dehydrated amorphous SiO$_2$ with strained, exposed Si sites and 1.4 free OH/nm², N atom (in C2H6N; bonded to 2 C, and to Si of the surface) of reacted SiH(NMe2)3 (split into C4H13N2Si (on O) and C2H6N (on Si)), adsorption density 0.69 nm⁻² by PBEsol ΔSCF on r²SCAN+rVV10 geometries (remark: its lab check passed, but had no case like this; one small patch, and a learned potential made the glass; the surface is metastable, as it has a lower form; other products may be lower) → core-level N 1s binding energy (from the vacuum level of the adsorbate-free surface, calibrated to one measured line) 404.62 eV
Tc + Rh system (two neutral atoms in free space), ΔE = E$_{pair}$ − ΣE_atom, lowest electronic state identified by scalar-relativistic MP2 (remark: not checked against measurements) → interaction energy (0.45 Å apart) 3811.2 eV, interaction energy (0.5 Å apart) 2783.4 eV, interaction energy (0.6 Å apart) 1586.3 eV, interaction energy (0.7 Å apart) 932.6 eV, interaction energy (0.8 Å apart) 539.5 eV, interaction energy (0.9 Å apart) 313.6 eV
gaseous GeF by ωB97M-V//PBE0-D3(BJ) → ground-state spin multiplicity 2
Y + Sn system (two neutral atoms in free space), classical trajectories on the repulsive branch of the lowest potential curve found, at the stated c.m. energy by scalar-relativistic ωB97M-V (remark: not checked against measurements) → momentum-transfer cross section (at 100 eV) 5.41 Å², momentum-transfer cross section (at 300 eV) 3.33 Å², momentum-transfer cross section (at 1000 eV) 1.85 Å², momentum-transfer cross section (at 3000 eV) 0.981 Å²